First-principles data

r²SCAN gives rhenium solute at the Σ3[1-10](111) symmetrical tilt grain boundary in body-centered cubic molybdenum (replacing the most tightly squeezed molybdenum atom, one solute atom for every 0.69 nm²) (remark: this method missed its lab check) a segregation energy relative to a substitutional site in bulk Mo (negative = favorable segregation) of -0.48 eV.